With transition-state theory on HSE06-D3(BJ)//r2SCAN+rVV10, we obtain for the reaction H* + H* → H2(g) (recombinative desorption) at the two atoms of one dimer (Si-H and Si-H) on otherwise clean Si(001)-2×1, strained by −3.0% in its plane (2.22 nm² cell) (remark: r2SCAN+rVV10 missed its lab check on barriers) a decadic logarithm of the kinetic constant for passing over the barrier, k in s⁻¹, at 400 °C of -4.1, a decadic logarithm of the kinetic constant for passing over the barrier, k in s⁻¹, at 600 °C of 0.0, a decadic logarithm of the kinetic constant for passing over the barrier, k in s⁻¹, at 800 °C of 2.5 and a decadic logarithm of the kinetic constant for passing over the barrier, k in s⁻¹, at 1000 °C of 4.2.